Compound; Space group; System; Functional; Remark; Result
3C-SiC; -; silicon vacancy defect neighboring germanium at the silicon position, in the lowest form on its migration path; DFT (r2SCAN); "a rival form or path lies close; not checked against measurements"; "V_rel (q = -1, EF = VBM) 5.5 Å^3; relaxation volume for q = -1, EF at the CBM 5.9 Å^3"
alpha-Al2O3; R-3c; magnesium at the aluminum position neighboring germanium at the aluminum position, in its lowest form at each charge; DD-r2SCAN; not checked against measurements; "V_rel (q = +1, EF = VBM) 6.5 Å^3; relaxation volume for q = +1, EF at the CBM 14.5 Å^3"
β-Ga2O3; C2/m; gallium self-interstitial neighboring sulfur at the oxygen position, in its lowest form at each charge; hybrid DFT (HSE06); not checked against measurements; "V_rel (q = +1, EF = VBM) 33.1 Å^3; relaxation volume for q = +1, EF at the CBM 40.5 Å^3; slope of defect formation energy vs. (001) biaxial tensile strain, charge state +1, Fermi level at VBM -415 meV/%; dE_f/dε (uniaxial stress ∥ [100], tensile ε > 0, q = +1, EF = E_VBM) -80 meV/%"
Si; -; cobalt interstitial neighboring substitutional zinc, in its lowest form at each charge; hybrid DFT (HSE06); -; "V_rel (q = -1, EF = VBM) 5.1 Å^3; relaxation volume for q = -1, EF at the CBM 7.9 Å^3; slope of defect formation energy vs. (001) biaxial tensile strain, charge state -1, Fermi level at VBM -39 meV/%; strain derivative of the defect formation energy for uniaxial stress along [110] (tensile strain positive), charge state -1, EF at the VBM, minimum over defect orientations -27 meV/%; maximum strain derivative of the defect formation energy over orientations, uniaxial tension along [110], charge state -1, Fermi level at the VBM -10 meV/%"
monoclinic ZrO2; P21/c; fluorine interstitial neighboring titanium at the zirconium position, in its lowest form at each charge; DFT (r2SCAN); not checked against measurements; "V_rel (q = -2, EF = VBM) 1.4 Å^3; relaxation volume for q = -2, EF at the CBM 1.1 Å^3"
monoclinic HfO2; P21/c; tantalum at the hafnium position neighboring barium at the hafnium position, in its lowest form at each charge; DFT (r2SCAN); not checked against measurements; "V_rel (q = -1, EF = VBM) 17.0 Å^3; relaxation volume for q = -1, EF at the CBM 16.2 Å^3; slope of defect formation energy vs. (001) biaxial tensile strain, charge state -1, Fermi level at VBM -336 meV/%; dE_f/dε (uniaxial stress ∥ [100], tensile ε > 0, q = -1, EF = E_VBM) -148 meV/%"
sinoite (Si2N2O); -; vanadium at the silicon position, in its lowest form at each charge; hybrid DFT (HSE06); not checked against measurements; V_rel (q = 0) 6.6 Å^3
GaP; -; silicon at the phosphorus position, in its lowest form at each charge; DFT (r2SCAN); not checked against measurements; "V_rel (q = -1, EF = VBM) 3.7 Å^3; relaxation volume for q = -1, EF at the CBM 6.8 Å^3; slope of defect formation energy vs. (001) biaxial tensile strain, charge state -1, Fermi level at VBM -23 meV/%; dE_f/dε (uniaxial stress ∥ [110], tensile ε > 0, q = -1, EF = E_VBM) -11 meV/%"
AlN; -; nitrogen vacancy defect neighboring beryllium at the aluminum position, in its lowest form at each charge; DFT (r2SCAN); not checked against measurements; "V_rel (q = +2, EF = VBM) 3.4 Å^3; relaxation volume for q = +2, EF at the CBM 16.9 Å^3; slope of defect formation energy vs. (001) biaxial tensile strain, charge state +2, Fermi level at VBM 71 meV/%; strain derivative of the defect formation energy for uniaxial stress along [100] (tensile strain positive), charge state +2, EF at the VBM, minimum over defect orientations 14 meV/%; maximum strain derivative of the defect formation energy over orientations, uniaxial tension along [100], charge state +2, Fermi level at the VBM 47 meV/%"
zinc-blende InP; F-43m; S on P's site next to a vacancy of P, in the lowest form on its migration path; DFT (r2SCAN); "the pair may not be bound; this method missed its lab check"; "V_rel (q = +2, EF = VBM) -3.6 Å^3; relaxation volume for q = +2, EF at the CBM 23.8 Å^3"
rhombohedral LaAlO3; R-3c; Ca on La's site next to Ca on La's site, in its lowest form at each charge; hybrid DFT (HSE06); "rough, as the host's stress is far from linear; not checked against measurements"; "V_rel (q = 0) 0.0 Å^3; biaxial strain coefficient of the formation energy, (001) plane, tensile strain positive, charge state q = 0 59 meV/%; dE_f/dε for uniaxial stress ∥ [100] (ε > 0 in tension, q = 0, min. over orientations) -42 meV/%; strain sensitivity of the defect formation energy under [100] uniaxial tensile stress, signed maximum over orientations (q = 0) 77 meV/%"
beta-Si3N4; -; carbon at the nitrogen position neighboring aluminum at the silicon position, in its lowest form at each charge; DFT (r2SCAN); not checked against measurements; "V_rel (q = 0) 5.6 Å^3; biaxial strain coefficient of the formation energy, (001) plane, tensile strain positive, charge state q = 0 -309 meV/%; dE_f/dε for uniaxial stress ∥ [100] (ε > 0 in tension, q = 0, min. over orientations) -106 meV/%; strain sensitivity of the defect formation energy under [100] uniaxial tensile stress, signed maximum over orientations (q = 0) -66 meV/%"
wurtzite ZnO; P63mc; Re on Zn's site, in its lowest form at each charge; HSEsol; not checked against measurements; "V_rel (q = +3, EF = VBM) 17.2 Å^3; relaxation volume for q = +3, EF at the CBM 24.3 Å^3; slope of defect formation energy vs. (001) biaxial tensile strain, charge state +3, Fermi level at VBM -266 meV/%; dE_f/dε (uniaxial stress ∥ [100], tensile ε > 0, q = +3, EF = E_VBM) -73 meV/%"
GaN; -; tin at the gallium position neighboring magnesium at the gallium position, in its lowest form at each charge; hybrid DFT (HSE06); not checked against measurements; "V_rel (q = 0) 8.9 Å^3; biaxial strain coefficient of the formation energy, (001) plane, tensile strain positive, charge state q = 0 -193 meV/%; strain derivative of the defect formation energy under uniaxial tension along [100], charge state 0 -66 meV/%"
GaAs; -; gallium vacancy defect neighboring sulfur at the arsenic position, in its lowest form at each charge; DFT (r2SCAN); -; "V_rel (q = -1, EF = VBM) -16.5 Å^3; relaxation volume for q = -1, EF at the CBM -34.3 Å^3; minimum dE_f/dε over defect orientations for biaxial tensile strain in the (001) plane, q = -1, EF at the VBM 60 meV/%; largest (most positive) strain derivative of the formation energy among defect orientations, (001) biaxial tension, charge state -1, Fermi level at the valence band maximum 98 meV/%; strain derivative of the defect formation energy for uniaxial stress along [110] (tensile strain positive), charge state -1, EF at the VBM, minimum over defect orientations 18 meV/%; maximum strain derivative of the defect formation energy over orientations, uniaxial tension along [110], charge state -1, Fermi level at the VBM 79 meV/%"
α-quartz GeO2; P3121; oxygen vacancy defect neighboring aluminum at the germanium position, in its lowest form at each charge; DD-r2SCAN; not checked against measurements; V_rel (q = 0) 2.1 Å^3
cubic ZnS; -; zinc vacancy defect neighboring tin at the zinc position, in the lowest form on its migration path; DFT (r2SCAN); "a rival form or path lies close; not checked against measurements"; V_rel (q = 0) 3.4 Å^3
cubic Sc2O3; Ia-3; F on O's site next to N on O's site, in its lowest form at each charge; hybrid DFT (HSE06); not checked against measurements; "V_rel (q = +1, EF = VBM) 3.7 Å^3; relaxation volume for q = +1, EF at the CBM 5.0 Å^3"
hafnon (HfSiO4); -; titanium at the hafnium position neighboring lanthanum at the hafnium position, in its lowest form at each charge; HSEsol; not checked against measurements; V_rel (q = 0) 10.8 Å^3
hexagonal AlTi2N; P63/mmc; bound C–vacancy pair, with the vacancy on the Ti site,, C next to 3 Al and 3 Ti; DFT (r2SCAN); rough, from a coarse k-mesh; relaxation volume ΔV_rel 2.7 Å^3
rutile SnO2; P42/mnm; tin vacancy defect neighboring niobium at the tin position, in its lowest form at each charge; DFT (r2SCAN); not checked against measurements; "V_rel (q = -3, EF = VBM) 7.7 Å^3; relaxation volume for q = -3, EF at the CBM -18.0 Å^3; slope of defect formation energy vs. (001) biaxial tensile strain, charge state -3, Fermi level at VBM -188 meV/%; dE_f/dε (uniaxial stress ∥ [100], tensile ε > 0, q = -3, EF = E_VBM) -38 meV/%"
tetragonal Al3Ru2; I4/mmm; bound P–vacancy pair, with the vacancy on the Al site,, the lowest of the inequivalent Al sites, P next to 5 Ru and 5 Al; DFT (r2SCAN); rough, from a coarse k-mesh; relaxation volume ΔV_rel -2.0 Å^3
C; Fd-3m; S on C's site next to interstitial H, in its lowest form at each charge; hybrid DFT (HSE06); -; "V_rel (q = +1, EF = VBM) 9.8 Å^3; relaxation volume for q = +1, EF at the CBM 10.7 Å^3; slope of defect formation energy vs. (001) biaxial tensile strain, charge state +1, Fermi level at VBM -506 meV/%; strain derivative of the defect formation energy for uniaxial stress along [110] (tensile strain positive), charge state +1, EF at the VBM, minimum over defect orientations -298 meV/%; maximum strain derivative of the defect formation energy over orientations, uniaxial tension along [110], charge state +1, Fermi level at the VBM -203 meV/%"
CuAu-type GaInAs2; -; indium vacancy defect neighboring sulfur at the arsenic position, an ordered alloy, in its lowest form at each charge; DD-r2SCAN; "the spin is unsure; not checked against measurements"; "V_rel (q = 0) -22.3 Å^3; biaxial strain coefficient of the formation energy, (001) plane, tensile strain positive, charge state q = 0 164 meV/%; lower limit over orientations of the formation energy vs. tensile strain slope, [100] uniaxial stress in the tetragonal setting, charge 0 49 meV/%; max ∂E_form/∂ε for uniaxial stress along tetragonal [100], tension positive, maximum taken over orientations, charge state q = 0 112 meV/%"